Computed values

CuCo2O3 in P3m1, no. 156
functional: r2SCAN+U
E_form: -1.05 eV atom⁻¹

TaMoO4 in P-421m, no. 113
functional: r2SCAN+U
density: 7.86 g/cm3

Mn2FeCuN in P4/mmm, no. 123
functional: r2SCAN
density: 6.92 g/cm3
signed distance to the hull of all other phases (positive above): 102 meV atom⁻¹
cohesive energy per atom: 4.17 eV atom⁻¹
electronic density of states at the Fermi level N(EF): 0.46 per eV per atom

SeF4 in P212121, no. 19, spin-restricted
functional: r2SCAN+U+rVV10
density: 3.54 g/cm3

NiMnIn2O6 in P21/c, no. 14
functional: r2SCAN+U
theoretical energy gap: 1.79 eV

BaSi(PO4)2 in C2/m, no. 12
functional: r2SCAN
G-modulus: 62 GPa
Young's modulus of elasticity: 150 GPa

ordered CrSn0.5Ge0.5 in P-3m1, no. 164
functional: r2SCAN
V/N: 20.8 Å³/atom

CrThN2 in P4/mmm
functional: r2SCAN
density: 9.84 g/cm3
cohesive energy per atom: 6.12 eV atom⁻¹
electronic density of states at the Fermi level N(EF): 0.548 per eV per atom

Sc2GaAl in Fm-3m
functional: PBEsol
density: 4.20 g/cm3
signed distance to the hull of all other phases (positive above): 26 meV atom⁻¹
electronic density of states at the Fermi level N(EF): 0.41 per eV per atom

CrTiO4 in Cmmm, no. 65
functional: r2SCAN
theoretical energy gap: 0.00 eV

CoRhBi2 in Pmm2
functional: vdW-DF-cx
density: 10.80 g/cm3
signed distance to the hull of all other phases (positive above): 321 meV atom⁻¹
electronic density of states at the Fermi level N(EF): 0.96 per eV per atom

PrY3H6 in R-3m
functional: r2SCANh
E_form: -0.70 eV atom⁻¹